Computed values

r2SCAN+rVV10 gives KPt3BiS2 (space group R-3m, #166) a theoretical E_gap of 0.0 eV. r2SCAN meta-GGA predicts that Ca3As4 (space group Pbam) has a mass per unit volume of 4.07 g cm⁻³, a formation energy ΔEcp relative to the most competing phases of 72 meV atom⁻¹, a cohesive energy of the solid of 3.57 eV atom⁻¹ and a density of states at the Fermi energy of 0.15 per eV per atom.